formula	system	theory	remark	wave number (harmonic) [cm⁻¹]
(101) surface of α-cristobalite SiO2 with 4.9 Q³ silanols/nm²	band of the Hf-N stretch of N bonded to two C and Hf (mixed with the rock of CH3 bonded to C; one mode per cell) at the reacting site before the step O-Hf(NEtMe)(OH)2* + H2O → O-Hf(OH)3* + HNEtMe (earlier: Hf(NEtMe)4 binds at O-H and loses NEtMe as HNEtMe, then H2O replaces the grafted group's NEtMe with OH, releasing HNEtMe (twice)), cell area 1.6 nm²	rev-vdW-DF2	such values missed their lab check in r2SCAN+rVV10; less sure, as it couples to atoms that were held	557